Calculated properties

Within PBEsol, AlVO₄ [P2/c, #13] (remark: without LO-TO splitting) is found to have a highest Γ-point phonon frequency of 835 cm⁻¹.

HfRh2Al [Fm-3m] was studied in PET-OMat-S (machine-learned potential) (remark: without LO-TO splitting), where its highest Γ-point phonon frequency equals 253 cm⁻¹.